DFT results

| Crystal | Symmetry | System | Functional | Result | experiment |
|---|---|---|---|---|---|
| delta-GaSe | P6₃mc | 2D slab, 3 layers | HSE06 | valence band maximum below the vacuum level 5.74 eV | GaSe (phase not stated): ionisation energy 5.4 eV |
| trigonal InSc₃Al₂N₆ | P3m1 | scandium-site lead (site 2 of 3), 1 in 9 | LDA | cell spin magnetic moment 0.987 μ_B; maximum site-projected spin moment 0.236 μ_B | - |